Simulation summary

Formula, Method, Remark, Migration barrier of the pair of substitutional Fe and a vacancy on Al sites [eV], Migration barrier of the Fe interstitial or interstitialcy [eV]
transgranular (lattice) diffusion of Fe in fcc Al, DFT (PBEsol), the same calculation in r2SCAN missed its lab check, 1.50, 1.20